{"formula": "Ca5MoN5", "sg": "Pbcm", "case": "(011) surface, ending in N over CaN, Ca, Ca (out of Ca2N) and CaMo", "xc": "r²SCAN", "specific surface energy [J m-2]": 1.05}
{"formula": "La2Co3NiP4", "sg": "P-4m2", "case": "(101) surface, ending in 0.5 La (out of 2 La) over NiP and, on the other side, ending in 1.5 La (out of 2 La) over CoP", "xc": "r²SCAN", "mean E_surf [J m-2]": 1.46, "tensile surface stress averaged over both faces and all in-plane directions [N/m]": 1.7}
{"formula": "spinel ZnRh₂O₄", "case": "fluorine atom occupying an oxygen lattice site", "xc": "r²SCAN with HSE06 band edges", "number of unpaired electrons (q = +1)": 0.00, "number of unpaired electrons (q = 0)": 1, "number of unpaired electrons (q = -1)": 0.00}
{"formula": "Zr₃InC (001) surface", "sg": "Cmcm", "case": "top layer ZrIn, then Zr and, on the other side, top layer Zr, then C", "xc": "r²SCAN", "mean E_surf [J m-2]": 1.81, "tensile surface stress averaged over both faces and all in-plane directions [N/m]": 2.7}